Cu (copper), Y_Cu; RPBE (remark: the same calculation in PBEsol missed its lab check); relaxation volume ΔV_rel: 17.9 Å^3; dE_f/dε for biaxial strain in the (111) plane, tension positive: -181 meV/%; strain derivative of the defect formation energy under uniaxial tension along [100]: -26 meV/%